Calculated properties

Formula & System & Method & CBM depth below vacuum [eV] \\
\hline
CdTeMoO$_6$ & nanosheet & DFT-PBEsol & 4.8 \\